r2SCAN predicts that CaNi<sub>4</sub>In<sub>6</sub> (I-42m, no. 121) has a density ρ of 7.57 g cm⁻³, an energy above the convex hull of competing phases of 20 meV atom⁻¹, a cohesive energy per atom of 3.48 eV/atom and a Fermi-level density of states of 0.49 per eV per atom. r2SCAN gives Mn<sub>3</sub>Co<sub>4</sub>Ge (I4/mmm, no. 139) an absolute value of the spin polarization at E<sub>F</sub> of 91 % and an E(lowest non-FM order) − E(FM) of 104.5 meV per magnetic atom.